Formula & Symmetry & Theory & Remark & Result \\
\hline
AuH4WNS4 & I-4 & vdW-DF2 & without LO-TO splitting & highest-frequency Γ mode without LO–TO splitting 3194 cm-1 \\
SrTa$_{2}$O$_{6}$ & C2/m & PBEsol & - & formation energy -3.04 eV/atom \\